r2SCAN gives monoclinic Ru5 Sc1 Si4 (C2/m, #12) a net spin moment of 0.00 μB per atom.